First-principles data

formula; method; remark; result; lab value
Pm-3m ScF3(110) on I41/amd TiO2(112); r²SCAN+rVV10 with HSE06 band edges; -; "VBO (ScF3 relative to TiO2) -2.31 eV; CBO (ScF3 relative to TiO2) 2.89 eV"; -
cubic LaAlO3(110)/Bi2Te2S(0001) stack; r²SCAN+rVV10 with HSE06 band edges; -; "VBO (LaAlO3 relative to Bi2Te2S) -2.21 eV; CBO (LaAlO3 relative to Bi2Te2S) 2.43 eV"; -
AgAlSe2(101)/hexagonal MoTe2(0001) stack; r²SCAN+rVV10 with HSE06 band edges; -; "VBO (AgAlSe2 relative to MoTe2) -0.782 eV; CBO (AgAlSe2 relative to MoTe2) 0.322 eV"; -
F-43m BeTe(110) on Pmc21 AlInN2(100) [wurtzite (11-20)]; r²SCAN+rVV10 with HSE06 band edges; -; "VBO (BeTe relative to AlInN2) 0.853 eV; CBO (BeTe relative to AlInN2) 0.721 eV"; -
Ge2Sb2Te5(0001)/AlSb(111)B stack; r²SCAN+rVV10 with HSE06 band edges; -; "VBO (Ge2Sb2Te5 relative to AlSb) -0.250 eV; CBO (Ge2Sb2Te5 relative to AlSb) -1.47 eV"; -
MgSe(100)/La2GeI2(0001) stack; r²SCAN+rVV10 with HSE06 band edges; -; "VBO (MgSe relative to La2GeI2) -0.275 eV; CBO (MgSe relative to La2GeI2) 1.63 eV"; -
P-3m1 MgBr2(0001) on P-3m1 SrMg2As2(0001); r²SCAN+rVV10 with HSE06 band edges; -; "VBO (MgBr2 relative to SrMg2As2) -4.05 eV; CBO (MgBr2 relative to SrMg2As2) -0.453 eV"; -
ZnF2(100)/BaS(100) stack, lattice match 2; r²SCAN+rVV10 with HSE06 band edges; -; "VBO (ZnF2 relative to BaS) -3.41 eV; CBO (ZnF2 relative to BaS) -0.318 eV"; -
P4/nmm LaOCl(001) on Pnma Sb2Se3(101); r²SCAN+rVV10 with HSE06 band edges; -; "VBO (LaOCl relative to Sb2Se3) -1.74 eV; CBO (LaOCl relative to Sb2Se3) 2.53 eV"; -
orthorhombic SrZrO3(010)/tetragonal ZrO2(001) stack, lattice match 2; r²SCAN+rVV10 with HSE06 band edges; -; "VBO (SrZrO3 relative to ZrO2) 1.15 eV; CBO (SrZrO3 relative to ZrO2) 0.759 eV"; -
P63mc CdS(11-20) on F-43m CdTe(110); r²SCAN+rVV10 with HSE06 band edges; -; "VBO (CdS relative to CdTe) -1.01 eV; CBO (CdS relative to CdTe) -0.112 eV"; the interface of CdTe with CdS: valence band offset = 0.94 eV (in size), conduction band offset = 0.03 eV (CdTe's edge is the higher, approximate, actual solar-cell interface)
SrF2(110)/CdGeAs2(110) stack; r²SCAN+rVV10 with HSE06 band edges; -; "VBO (SrF2 relative to CdGeAs2) -5.49 eV; CBO (SrF2 relative to CdGeAs2) 3.13 eV"; -
InGa3N4(010) [wurtzite (11-20)]/Si(110) stack, lattice match 2; r²SCAN+rVV10 with HSE06 band edges; -; "VBO (InGa3N4 relative to Si) -1.62 eV; CBO (InGa3N4 relative to Si) -0.544 eV"; -
RbCl(110)/Si(110) stack, lattice match 2; r²SCAN+rVV10 with HSE06 band edges; -; "VBO (RbCl relative to Si) -4.02 eV; CBO (RbCl relative to Si) 1.16 eV"; -
CuCl(100)/Bi2TeO6(010) stack; r²SCAN+rVV10 with HSE06 band edges; -; "VBO (CuCl relative to Bi2TeO6) 1.48 eV; CBO (CuCl relative to Bi2TeO6) 0.880 eV"; -
ZnO(10-10)/AlInN2(010) [wurtzite (10-10)] stack; r²SCAN+rVV10 with HSE06 band edges; -; "VBO (ZnO relative to AlInN2) -0.613 eV; CBO (ZnO relative to AlInN2) -0.607 eV"; -
Cmcm InVO4(010) on P63/mmc WS2(0001); r²SCAN+rVV10 with HSE06 band edges; -; "VBO (InVO4 relative to WS2) -4.08 eV; CBO (InVO4 relative to WS2) -0.939 eV"; -
SiO2(001) (P41212)/CaO(100) stack; r²SCAN+rVV10 with HSE06 band edges; -; "VBO (SiO2 relative to CaO) -0.352 eV; CBO (SiO2 relative to CaO) 1.89 eV"; -
MgSiN2(010)/GaP(110) stack; r²SCAN+rVV10 with HSE06 band edges; -; "VBO (MgSiN2 relative to GaP) -1.69 eV; CBO (MgSiN2 relative to GaP) 1.68 eV"; -
F-43m AlSb(110) on F-43m InAs(110); r²SCAN+rVV10 with HSE06 band edges; -; "VBO (AlSb relative to InAs) 0.186 eV; CBO (AlSb relative to InAs) 1.45 eV"; the interface of AlSb with InAs: valence band offset = 0.13 eV (AlSb's edge is the higher, (001) face), conduction band offset = 1.35 eV (AlSb's edge is the higher, 300 K)
CaF2(111)/WS2(0001) stack; r²SCAN+rVV10 with HSE06 band edges; -; "VBO (CaF2 relative to WS2) -4.46 eV; CBO (CaF2 relative to WS2) 3.53 eV"; -
Fm-3m BaF2(111) on Pna21 ZnGeN2(010); r²SCAN+rVV10 with HSE06 band edges; -; "VBO (BaF2 relative to ZnGeN2) -3.77 eV; CBO (BaF2 relative to ZnGeN2) 1.80 eV"; -
CaI2(0001)/Sr2NI(0001) stack, lattice match 2; r²SCAN+rVV10 with HSE06 band edges; -; "VBO (CaI2 relative to Sr2NI) -0.919 eV; CBO (CaI2 relative to Sr2NI) 0.561 eV"; -
tetragonal ZrO2(100)/BiO2(100) stack; r²SCAN+rVV10 with HSE06 band edges; -; "VBO (ZrO2 relative to BiO2) -0.205 eV; CBO (ZrO2 relative to BiO2) 3.18 eV"; -
ε-GaSe(0001)/Y3TaO7(110) stack; r²SCAN+rVV10 with HSE06 band edges; -; "VBO (GaSe relative to Y3TaO7) 1.50 eV; CBO (GaSe relative to Y3TaO7) -1.78 eV"; -
KF(100)/Gd3GaO6(110) stack; r²SCAN+rVV10 with HSE06 band edges; 4f levels left out; "VBO (KF relative to Gd3GaO6) -2.49 eV; CBO (KF relative to Gd3GaO6) 0.585 eV"; -
Fm-3m NaCl(100) on P4/nmm NdOBr(001), fit 2; r²SCAN+rVV10 with HSE06 band edges; 4f levels left out; "VBO (NaCl relative to NdOBr) 0.240 eV; CBO (NaCl relative to NdOBr) 1.43 eV"; -
hexagonal CdS(10-10)/BaSnO3(100) stack; r²SCAN+rVV10 with HSE06 band edges; -; "VBO (CdS relative to BaSnO3) 1.65 eV; CBO (CdS relative to BaSnO3) 1.26 eV"; -
LiCl(100)/KInTe2(100) stack, lattice match 2; r²SCAN+rVV10 with HSE06 band edges; -; "VBO (LiCl relative to KInTe2) -2.32 eV; CBO (LiCl relative to KInTe2) 3.97 eV"; -
LiF(100)/MgSe(100) stack; r²SCAN+rVV10 with HSE06 band edges; -; "VBO (LiF relative to MgSe) -5.64 eV; CBO (LiF relative to MgSe) 3.67 eV"; -
SrSe(100)/RuSi(100) stack; r²SCAN+rVV10 with HSE06 band edges; -; "VBO (SrSe relative to RuSi) -1.03 eV; CBO (SrSe relative to RuSi) 1.22 eV"; -
CdO(100)/trigonal GeO2(10-11) stack; r²SCAN+rVV10 with HSE06 band edges; -; "VBO (CdO relative to GeO2) 2.18 eV; CBO (CdO relative to GeO2) -2.38 eV"; -